DFT results

| Crystal | Space group | System | Method | Remark | Result |
|---|---|---|---|---|---|
| orthorhombic PdSi | Pnma | freestanding 1.23 nm (001) film, atomic layers: 16, termination: Si on Pd (both faces), unrelaxed first interlayer spacing: 0.73 Å, temperature: 300 K, current direction: [100] | PBEsol on rescaled r2SCAN geometries | not checked against measurements | ballistic conductance per unit width for a Fermi level shift of -0.2 eV 5.11 G₀/nm; ballistic conductance per unit width for a Fermi level shift of -0.1 eV 5.15 G₀/nm; ballistic conductance per unit width for a Fermi level shift of +0.1 eV 8.59 G₀/nm; ballistic conductance per unit width for a Fermi level shift of +0.2 eV 8.54 G₀/nm |
| WC | P-6m2 | free-standing 0.71 nm thick (0001) film, 5 atomic layers, both faces W-terminated, with 6.8 O atoms/nm² adsorbed in an ordered layer on the top face, 300 K, current along [11-20] | PBEsol on rescaled r2SCAN geometries | not checked against measurements | ballistic conductance normalised to width 4.49 G₀/nm; ballistic Landauer conductance per cross-sectional area G/A 0.493 ×10¹⁵ S/m²; ballistic G/A as a fraction of the bulk value 1.62; fraction of bulk conductivity at the same constant scattering time 1.46; G_bal/G_bal,clean along the same crystal direction 0.780 |
| trigonal Ta2N | P-3m1 | freestanding 1.96 nm (0001) film, atomic layers: 12, termination: Ta on N (both faces), unrelaxed first interlayer spacing: 1.26 Å, temperature: 300 K, current direction: [11-20] | PBEsol on rescaled r2SCAN geometries | not checked against measurements | ballistic conductance normalised to width 16.4 G₀/nm; ballistic Landauer conductance per cross-sectional area G/A 0.652 ×10¹⁵ S/m²; ballistic G/A as a fraction of the bulk value 0.942; fraction of bulk conductivity at the same constant scattering time 0.652 |
| tetragonal Al3Hf | I4/mmm | freestanding 2.88 nm (001) film, D0₂₂ structure, 13 atomic layers, Al-terminated on both faces, 300 K, current along [010] | PBEsol + non-self-consistent spin-orbit coupling on rescaled r2SCAN geometries | not checked against measurements | ballistic conductance normalised to width 15.2 G₀/nm; ballistic Landauer conductance per cross-sectional area G/A 0.411 ×10¹⁵ S/m²; ballistic G/A as a fraction of the bulk value 0.801; fraction of bulk conductivity at the same constant scattering time 0.633 |
| tetragonal W2N | I41/amd | freestanding 0.43 nm (100) film, 2-layer slab at 300 K, current in the [010] direction | PBEsol on rescaled r2SCAN geometries | not checked against measurements | ballistic conductance normalised to width 6.50 G₀/nm; ballistic Landauer conductance per cross-sectional area G/A 1.18 ×10¹⁵ S/m²; ballistic G/A as a fraction of the bulk value 1.28; fraction of bulk conductivity at the same constant scattering time 1.16 |
| hexagonal Re | P63/mmc | freestanding 0.48 nm (10-10) film, conduction along [0001] at 300 K, 4 layers of atoms, each face ending in Re and cut 0.80 Å above the layer beneath | PBEsol + non-self-consistent spin-orbit coupling on rescaled r2SCAN geometries | not checked against measurements | ballistic conductance per unit width for a Fermi level shift of -0.2 eV 6.59 G₀/nm; ballistic conductance per unit width for a Fermi level shift of -0.1 eV 6.00 G₀/nm; ballistic conductance per unit width for a Fermi level shift of +0.1 eV 5.19 G₀/nm; ballistic conductance per unit width for a Fermi level shift of +0.2 eV 6.48 G₀/nm |
| trigonal Cu2Al3 | P-3m1 | freestanding 1 nm (0001) film, atomic layers: 10, termination: Al on Cu (both faces), unrelaxed first interlayer spacing: 0.95 Å, temperature: 300 K, current direction: [1-100] | PBEsol on rescaled r2SCAN geometries | not checked against measurements | ballistic conductance per unit width for a Fermi level shift of -0.2 eV 9.04 G₀/nm; ballistic conductance per unit width for a Fermi level shift of -0.1 eV 9.45 G₀/nm; ballistic conductance per unit width for a Fermi level shift of +0.1 eV 9.52 G₀/nm; ballistic conductance per unit width for a Fermi level shift of +0.2 eV 8.38 G₀/nm |
| orthorhombic HfSi2 | Cmcm | freestanding 0.47 nm (110) film, 8 atomic planes thick, silicon outermost on each side, initially 0.38 Å from the silicon plane beneath, conduction along [1-10] at 300 K | RPBE on rescaled r2SCAN geometries | not checked against measurements | ballistic conductance per unit width for a Fermi level shift of -0.2 eV 2.25 G₀/nm; ballistic conductance per unit width for a Fermi level shift of -0.1 eV 2.08 G₀/nm; ballistic conductance per unit width for a Fermi level shift of +0.1 eV 2.08 G₀/nm; ballistic conductance per unit width for a Fermi level shift of +0.2 eV 2.41 G₀/nm |